First-principles data

crystal; space group; case; theory; result
CaF2; Fm-3m; +1% biaxial strain in the (001) plane, other dimensions held; PW91; harmonic average of the effective mass of holes over crystal directions 2.050 m₀
Cd2Zn3S4Se; R3m; under biaxial strain of -1.2% in the (0001) plane; GGA-PBEsol; "harmonic average of the effective mass of holes over crystal directions 0.334 m₀; strain-induced change in total energy 2.627 meV atom⁻¹; mean in-plane stress σ∥ (positive = tensile) -1.425 GPa"